Simulation summary

* SiWO4 (Cmmm), (100) surface, 9.5 Å film: DFT-PBEsol mean distance to the nearest neighbour 1.821 Å, distance between the film's outermost nuclei 8.856 Å, shortest distance between two atoms 1.660 Å